Calculated properties

Crystal & Symmetry & Case & Method & Remark & ΔH_f [eV/atom] \\
\hline
Pd2Au12AlIn & Cmmm & - & PET-OMAD-S (machine-learned potential) & - & -0.18 \\
Na4Ag2SbBi & Amm2, No. 38 & - & SevenNet-l3i5 (machine-learned potential) & - & -0.34 \\
V3AlN & Cmcm, No. 63 & - & HSE06 & - & -0.72 \\
RuSe2 & C2/m, No. 12 & isolated sheet, 1 ML & rMS-RPBEl & doubtful: it includes the strain energy of another functional's geometry & -0.29 \\
Y6BiSe5 & C2/m, No. 12 & - & LDA & doubtful: it includes the strain energy of another functional's geometry & -1.75 \\
Mg3Y2CuAu & Amm2, No. 38 & - & rMS-RPBEl & - & -0.36 \\
MnZrS3 & P21/m & - & MACE-MPA-0 (machine-learned potential) & - & -1.10 \\
CdGeBr4 & C2/m, No. 12 & isolated sheet, 1 ML & rev-vdW-DF2 & - & -0.89 \\